{"compound": "LuHfReNi", "space_group": "F-43m", "method": "r2SCAN meta-GGA", "mass density [g cm⁻³]": 14.30, "energy of cohesion [eV atom⁻¹]": 5.97, "total density of states (TDOS) at EF [per eV per atom]": 0.30}
{"compound": "Li3Mg3Cu", "space_group": "R3m, no. 160", "method": "r2SCAN meta-GGA", "E_f [eV atom⁻¹]": 0.01}